three-Si-backbonded C dangling bond plus SH near the interface between SiO$_2$ and the polar faces of 4H-SiC, 1.0 Å into the 4H-SiC from interface 2, the C face, (000-1), of 4H-SiC against SiO2; HISS (remark: one site in one model; a lower structure may be missing; a nearby site is lower; a lower state of another sort isn't counted; its depth differs with its charge; the same calculation in HSE06 missed its lab check); +1/0 trap level above the valence band edge of 4H-SiC 0.39 eV
gaseous Pt(OH)(Me-amd)⁻, rearranged, anion of: (N,N'-dimethylacetamidinato)(hydroxo)platinum; ωB97M-V//ωB97X-D3(BJ); spin multiplicity of the ground state 2
bare Cu(111) surface, N atom (bonded to 2 C and Si) of intact adsorbed SiH2(NMe2)2, coverage 1.14 per nm²; r²SCAN ΔSCF on r²SCAN+rVV10 geometries (remark: not checked against measurements); initial-state part of the N 1s shift (relative to N bonded to 2 C and Si in gaseous SiH2(NMe2)2, after adding the adsorbate-free surface's work function) 1.68 eV
(111) surface of iridium with 25% of its fcc hollows occupied by oxygen in a 2×2 superstructure, Ti atom (bonded to 4 F, and to O of the surface) of intact adsorbed TiF4, coverage 0.98 per nm²; RPBE ΔSCF on r²SCAN+rVV10 geometries (remark: not checked against measurements; partly dissociated, with a bond stretched by over 18%; a bond of the surface opens; less sure for a transition metal in a compound); Ti 2p3/2 BE shift from Ti with 4 bonded F neighbors in TiF$_4$ vapor (WF of the adsorbate-free surface added) -5.33 eV
AlN, $\mathrm{Cr_{Al}}$, charge 0, spin 3/2, about Cs symmetry; PBEsol on HSE06 geometries; net spin magnetization summed over all Al sites 0.15 electrons; net spin magnetization summed over all Cr sites 2.65 electrons; net spin magnetization summed over all N sites 0.20 electrons
InAl$_7$N$_8$ (space group Cm), $\mathrm{Ce_{In}}$, an ordered alloy; r²SCAN with HSE06 band edges (remark: less sure for a partly filled d or f shell; the host's gap may be too narrow; not checked against measurements); (0/1+) level relative to the valence band maximum 2.96 eV; (0/1+) level's depth below the conduction band minimum 1.57 eV
bare W(110), Cl atom (bonded to Al) of intact adsorbed AlCl3, coverage 0.88 per nm²; RPBE ΔSCF on r²SCAN+rVV10 geometries (remark: its lab check passed, but had no case like this; at best metastable, as a reacted form is lower; a charge-transfer final state, so the main line may lie higher); Cl 2p3/2 core-level binding energy relative to E$_F$ (calibrated against one experimental peak) 198.59 eV
GaAs, ($\mathrm{V_{Ga}}$–$\mathrm{H_{i}}$) defect complex, net spin 1 μB at charge -1 and 0 μB at charge -2; r2SCAN (remark: such values missed their lab check); FWHM at 0 K of the luminescence from electron capture by a centre of charge -1 0.10 eV; PL band width W(0 K) for hole capture by the -2 state 0.08 eV
Al7BN8 (space group Cm), Cd on Al's site, an ordered alloy, on the 4b site with 4 N neighbours at a mean 1.90 Å; G0W0@r²SCAN + r²SCAN relaxation energies (remark: the host's gap may be too narrow; not converged with the cell's size; not checked against measurements); (1-/0) level relative to the valence band maximum 1.19 eV
(Be, Zr)-codoped w-AlN with Be on 8.33% and Zr on 8.33% of cation sites, stress-free, one quasi-random Al40Be4Zr4N48 cell, uniform polarization reversal through the layered hexagonal structure; r²SCAN+rVV10 (remark: not checked against measurements); ΔE$_{sw}$ (switching barrier) 179.8 meV per formula unit; ΔE(reversed − initial), same dopant site occupancy -5.1 meV per formula unit; half of the polarisation reversal 2P_s along the c-axis 126.4 μC cm⁻²
zinc-blende GaP (space group F-43m), vacancy of Ga, net spin 2 μB at charge -1 and 1 μB at charge -2; DD-r²SCAN; (2-/1-) level relative to the valence band maximum 0.89 eV; (2-/1-) level's depth below the conduction band minimum 1.47 eV
N on O's site with added H near the interface of amorphous HfO2 on amorphous InGaZn4O7, 2.7 Å into the amorphous InGaZn4O7 from interface 1; r2SCAN (remark: one site in one model; shallow levels aren't counted; the passivant doesn't stay bonded at the defect; includes a wider rearrangement of the stack; a more oxidized form may be more stable; its depth differs with its charge); most stable defect charge state with the Fermi energy at the amorphous InGaZn$_4$O$_7$ valence-band edge 6 e
VN (space group P-6m2), dissolved Hf, rich limits set by the pure elements or spontaneous vacancies, ignoring other compounds; PBEsol on r²SCAN geometries (remark: the same calculation in r2SCAN missed its lab check; this route is in doubt); equilibrium activation energy for diffusion by the V vacancy mechanism, relative to its most stable site (V-rich limit) 6.87 eV; activation energy for V-vacancy-mediated diffusion at equilibrium under N-rich conditions, referenced to the most stable site 4.11 eV
non-crystalline Ga$_2$O$_3$, Ga atom (bonded to 4 O; 3.36 Å from the defect) at interstitial H (charge -1; as a hydroxyl; nearest metals Ga at 2.4 Å, Ga at 2.6 Å, Ga at 3.0 Å, Ga at 3.4 Å and Ga at 3.4 Å); HSE06 on r²SCAN geometries (remark: such values missed their lab check; a learned potential made the glass; metals trap two of the electrons; includes a lasting rearrangement of the glass); ⁷¹Ga quadrupole coupling C_Q (eQV_zz/h) -11.0 MHz
diamond (C), $\mathrm{Ag_{C}}$, charge 0, spin 3/2, about Td symmetry, nucleus: C with 3 C at 1.49 Å and 1 Ag at 1.90 Å, 1.9 Å from the atom with the most spin, mean of 4 alike; DD-PBE0 on HSE06 geometries; ¹³C isotropic hyperfine parameter a$_{iso}$ 16.9 MHz; dipolar part of the ¹³C hyperfine interaction, (A∥ − A$_{iso}$)/2 16.6 MHz; Voronoi spin population of the atom 0.406 electrons
CH$_2$N* → CH$_2$* + N* on Al/Ru-terminated RuAl(110); rev-vdW-DF2 (remark: not checked against measurements); surface reaction energy ΔE, each adsorbate in its own cell 0.02 eV
Th diffusion along the coincidence interface of Ir(111) with Si-terminated 3C-SiC(111), matched at 4:3 surface cells, rotated by 30°, SiC strained by 1.9% and 1.9%; RPBE (remark: the same calculation in r2SCAN missed its lab check; an idealized interface); diffusion activation energy along [$\bar{1}$01], including any defect formation 3.51 eV; diffusion activation energy along [1$\bar{2}$1], including any defect formation 3.51 eV; activation energy in the easiest direction minus the bulk value 0.65 eV; Q$_{gb}$,min − Q$_{bulk}$ + E$_{seg}$ -1.00 eV
cristobalite-like GeSe$_2$ (space group I$\bar{4}$2d), $\mathrm{K_{i}}$; r²SCAN+rVV10 with HSE06 band edges (remark: a lower state may be missing; the carriers may be the host's own; a further charge may be stable); only stable charge state q 1 e
gaseous SiHCl2I, name: dichloroiodosilane; G0W0@ωB97X-D3(BJ)//ωB97X-D3(BJ); ionization energy of occupied level 7, counted from the highest, degenerate levels grouped 14.7 eV; ionization energy of occupied level 8, counted from the highest, degenerate levels grouped 18.0 eV
aminated monoclinic HfO2(001), with 3.8 bridging NH2 and 3.8 bridging OH per nm², then modified (added HF: 0.9 per nm²), recoil ejection of Hf(NH3) from the surface, kick along the outward normal to the group Hf(NH3) as a whole, which has 5 Hf-O and 1 Hf-F bonds to the surface and whose Hf lies 2.72 Å below the highest atom, 1.06 nm² cell at 0 K, one trajectory after a recoil of 19.27 eV, the departing fragment being the kicked atoms with any ligands that hung on them, less any that have broken away; r²SCAN molecular dynamics (remark: may be off, as the trajectory didn't conserve energy well); restoring force on the departing fragment at 130.3 fs 0.83 eV/Å; restoring force on the departing fragment at 161.8 fs 1.15 eV/Å; restoring force on the departing fragment at 196.3 fs 3.28 eV/Å; restoring force on the departing fragment at 241.3 fs 0.39 eV/Å; restoring force on the departing fragment at 292.3 fs -2.27 eV/Å; restoring force on the departing fragment at 347.8 fs 0.81 eV/Å
amorphous In-Ga-Zn oxide (In:Ga:Zn = 2:1:3), In atom (with a share of the trapped electrons; neighbours O at 2.13, 2.36, 2.37 and 2.41 Å; nearest metal Zn at 3.17 Å; 2.02 Å from the defect) at an O vacancy (charge 0; the missing O was bonded to 2 In and 1 Zn; nearest metals In at 2.0 Å, Zn at 2.3 Å, In at 2.6 Å, Zn at 2.6 Å and In at 3.0 Å); HSE06 on r²SCAN geometries (remark: such values missed their lab check, which had only other elements; a learned potential made the glass; it may ionize in a larger cell); ¹¹⁵In NMR quadrupolar coupling parameter C_Q -254 MHz; EFG tensor asymmetry 0.29
RuO$_2$ (space group P4$_2$/mnm), rutile-type structure, in shear on (010) along [001], other stresses relaxed; r2SCAN (remark: not checked against measurements; run without spin, though a magnetic state lies lower at the highest stress; approximate; only a few wavevectors were tested); σ$_{true}$ at first loss of stability (by phonon softening) 27.9 GPa; shear strain (engineering) at the first loss of stability 25.5 %
H transfer to the surface (SiH$_4$* → SiH$_3$* + H*) on the Si-terminated TaSi$_2$(10$\bar{1}$2) slab with a preadsorbed Br layer of 7.9 atoms nm⁻², 1.53 nm² cell; harmonic transition-state theory on optB88-vdW//rev-vdW-DF2 (remark: the same calculation in rev-vdW-DF2 missed its lab check on clean surfaces' barriers; the layer has a lower arrangement that the search missed; the surface itself rearranges; the layer rearranges into a higher form than its reference, and a lower one may exist; may include a further rebuilding of the surface; getting through the layer probably has a higher barrier); log₁₀ of the reaction probability per gas-surface collision at 300 °C, without blocking by the layer -14.5
amorphous indium gallium zinc oxide with an atomic ratio of In:Ga:Zn = 1:2:1, Ga atom (bonded to 6 O; 3.96 Å from the defect) at an O vacancy holding one H (charge +1; as H on metal; the missing O was bonded to 2 Ga and 1 Zn; nearest metals Ga at 1.7 Å, Zn at 2.2 Å, Ga at 2.9 Å, Ga at 3.0 Å and Zn at 3.3 Å); r2SCAN (remark: such values missed their lab check; a learned potential made the glass; includes a lasting rearrangement of the glass); ⁷¹Ga quadrupole coupling C_Q (eQV_zz/h) 12.1 MHz; EFG tensor asymmetry 0.78
amorphous SiO$_2$ slab bearing 1.4 free OH groups per square nanometer, one impact of a neutral 25 eV Kr atom, incident along the normal, aimed at a point 0.1 Å from the highest Si atom, on a line that passes 1.28 Å from O at the top and 1.96 Å from H 0.1 Å above the top, slab at 0 K, at the moment of the greatest force on the projectile; PBEsol on r²SCAN geometries (remark: not checked against measurements; one trajectory, not a mean; a learned potential made the glass); potential energy relative to the slab at rest and the projectile at infinity 10.22 eV
clean NiO(100), etch step *OH + *OH → *O + H2O(g) (H2O forming from OH and a neighbouring OH; once the site has reacted with 2 HF), 1.38 nm² cell; rev-vdW-DF2//r²SCAN+rVV10 (remark: not checked against measurements; no Hubbard U; the initial surface may have a lower form; the reference surface relaxed to a lower form); net reaction energy after product desorption 1.28 eV
reaction H2* + Cl* → HCl* + H* on Si-terminated tetragonal MoSi2(112) precovered with 8.1 Cl per nm², 1.24 nm² cell; harmonic transition-state theory on r²SCAN+rVV10//rev-vdW-DF2 (remark: the same calculation in rev-vdW-DF2 missed its lab check on clean surfaces' barriers; the surface itself rearranges; the layer rearranges into a lower form than its reference; the layer has a lower arrangement that the search missed; may include a further rebuilding of the surface); log10 of the forward rate coefficient in s⁻¹ per surface site at 200 °C, for unit coverages of the reactants -2.8; log10 of the forward rate coefficient in s⁻¹ per surface site at 300 °C, for unit coverages of the reactants -0.6; log10 of the forward rate coefficient in s⁻¹ per surface site at 400 °C, for unit coverages of the reactants 0.9; log10 of the reverse rate coefficient in s⁻¹ per surface site at 300 °C, for unit coverages of the reacting species -0.4
the reaction 22 TiSi(s) + Ti(N(CH3)2)4(g) → 11 TiSi2(s) + 8 TiC(s) + 4 TiN(s) + 12 H2(g); optB88-vdW//rev-vdW-DF2 (remark: this method missed its lab check, putting depositions too far uphill); electronic energy of reaction -8.76 eV; Gibbs free energy change at 200 °C for gaseous reactants and products each at 1 bar -17.40 eV; Gibbs free energy change at 300 °C for gaseous reactants and products each at 1 bar -18.62 eV; Gibbs free energy change at 400 °C for gaseous reactants and products each at 1 bar -19.86 eV
gaseous V(OiPr)3, name: triisopropoxovanadium; G0W0@ωB97X-D3(BJ)//ωB97X-D3(BJ) (remark: not checked against measurements); ionization energy of occupied level 19, counted from the highest, degenerate levels grouped 19.0 eV; ionization energy of occupied level 20, counted from the highest, degenerate levels grouped 19.4 eV; ionization energy of occupied level 21, counted from the highest, degenerate levels grouped 22.4 eV; ionization energy of occupied level 22, counted from the highest, degenerate levels grouped 24.2 eV; ionization energy of occupied level 23, counted from the highest, degenerate levels grouped 29.7 eV; ionization energy of occupied level 24, counted from the highest, degenerate levels grouped 30.2 eV
polar orthorhombic (Pca21) HfO2 with Mg on 6.25% of the cation sites and W on 6.25% of the cation sites, stress-free, one quasi-random Hf28Mg2W2O64 cell, lowest unconstrained path found for polarization reversal in 32 formula units; r2SCAN (remark: not checked against measurements); ΔE$_{sw}$ (switching barrier) 47.3 meV per formula unit
Pd$_2$Si (space group P$\bar{6}$2m), aluminum diffusion by exchange with a vacancy, on Pd's site, paired with a vacancy of Pd; r2SCAN; Bader atomic charge of aluminum in the transition-state configuration 1.98 e; transition-state aluminum magnetic moment 0 μB; relaxation volume at the saddle point 2.4 Å^3; d$_{min}$(Al-Pd) at the TS 2.43 angstrom; d$_{min}$(Al-Si) at the TS 2.65 angstrom
amorphous InGaZnO$_4$ slab bearing 6.9 OH per square nanometer of surface, band of the antisymmetric Zn-O stretch of O bonded to Hf and two Zn (one mode per cell) at the reacting site after the step O-H* + O-HfCl3* → (O)2HfCl2* + HCl (earlier: HfCl4 binds at O-H and loses Cl as HCl), 1.2 nm² cell; rev-vdW-DF2 (remark: not checked against measurements; one small patch, and a learned potential made the glass; the product may have lower forms; less sure, as it couples to atoms that were held); IR band intensity per simulation cell (electric field along the surface normal) 0.4 km/mol